First-principles data

compound, space group, case, method, remark, result
Mo3Se4Te2, Cm, -, r2SCAN+rVV10, doubtful, electron band mass 0.62 m_0
Ge2SSe, -, "neutral Ge-on-Se antisite in a sheet, 32-atom cell", EV93, doubtful, vacuum work function 3.87 eV
bcc V, -, "substitutional tin (Sn_V), 1 out of 32", PBEsol, -, N(E) within ~0.4 eV of EF 1.451 states/eV per atom
Au₂YMg, "P4/mmm, No. 123", "(110) slab, t_film = 7.2 Å", WC, -, vacuum work function 3.48 eV
PdAu, C2/m, "Cu substituting for Au, 1 in 18", PBEsol, -, N(E) within ~0.4 eV of EF 0.952 states/eV per atom
C14 Laves phase Tc₂Sc, -, "(10-10) slab, t_film = 4.5 Å", PBEsol, -, vacuum work function 3.78 eV
Bi₂O₂Te, "I4/mmm, No. 139", "substitutional indium impurity at the bismuth site (In_Bi), 1 out of 10", HSE06, -, theoretical maximum bandgap in the neighbourhood of the Fermi energy 0.461 eV; theoretical E_gap (HOMO-LUMO) 0.461 eV
CuBaSi, "P4/nmm, No. 129", -, r2SCAN, -, N(E) within ~0.4 eV of EF 0.510 states/eV per atom